First-principles data

Bi2Te5 (C2/m) was studied in LDA, where its cell volume per atom equals 34.9 A^3/atom.